Simulation summary

mBEEF gives a neutral Si vacancy in Hg1 Si1 Te4 Tl2 (#121) (relative to the pure elements, supercell of 32 atoms) (remark: doubtful: it includes the strain energy of another functional's geometry) a defect formation energy of 1.52 eV.
LDA gives a neutral La self-interstitial in Ga2 La6 N1 O1 (#225) (relative to the pure elements, supercell of 30 atoms) (remark: doubtful: it includes the strain energy of another functional's geometry) a defect formation energy of 2.61 eV.